Calculated properties

Q: What does unimolecular rate theory on r2SCAN-D4//PBE0-D3(BJ) give for gaseous N(CH3)3 (10 Pa in 100 Pa of N2) (remark: the same calculation in ωB97M-V missed its lab check on main-group rates)?
A: The common logarithm of the upper bound to the total one-step unimolecular thermal decomposition rate in s⁻¹ at 100 °C is -20.7, the common logarithm of the upper bound to the total one-step unimolecular thermal decomposition rate in s⁻¹ at 200 °C is -12.2, the common logarithm of the upper bound to the total one-step unimolecular thermal decomposition rate in s⁻¹ at 300 °C is -6.7, the common logarithm of the upper bound to the total one-step unimolecular thermal decomposition rate in s⁻¹ at 400 °C is -3.1 and the temperature at which the maximum estimate of the total one-step unimolecular dissociation rate reaches 0.01 s⁻¹ is 440 °C.

Q: What does LAK on r2SCAN geometries give for an O atom (bonded to 1 In, 1 Ga and 1 Zn; 2.55 Å from the defect) at interstitial H (charge -1; as H on metal; nearest metals Ga at 1.6 Å, Zn at 2.3 Å, Zn at 2.5 Å, In at 3.1 Å and Ga at 3.1 Å) in amorphous InGaZnO4 (cooled at 270 K/ps) (remark: such values missed their lab check; a learned potential made the glass; usually not the lowest form at this charge; the sign means little, as η is near 1)?
A: The C_Q (e²qQ/h) of ¹⁷O is -3.46 MHz.

Q: What does r2SCAN+rVV10 give for the reaction O-H* + SiH3(NSi2H6) → O-SiH3* + disilazane (first ligand exchange) on a-SiO2 with 4.1 OH/nm² (lateral cell area of 1.45 nm²) (remark: this method missed its lab check on barriers; one patch of a glass that a learned potential made)?
A: The surface reaction barrier from the adsorbed reactant, E_act is 0.59 eV, the ΔETS with reactants at infinite separation as reference is -0.07 eV, the backward barrier from the adsorbed products is 0.95 eV and the overall activation energy, largest rise from any state to a later one, with desorption included is 0.59 eV.

Q: What does RPBE//r2SCAN+rVV10 give for the etch step *Al + *Br → AlBr(g) (the Al is an adatom, and takes Br from the terrace) on RuAl(110) with 1.0 bromine atoms per square nanometre on the terrace (A = 1.00 nm² per surface cell) (remark: not checked against measurements; its electronic state is in doubt; r2SCAN+rVV10's magnetism here may be an artefact)?
A: The reaction energy including product desorption is 2.24 eV, the reaction energy with the products still adsorbed is -0.36 eV and the E_des(product) is 2.60 eV.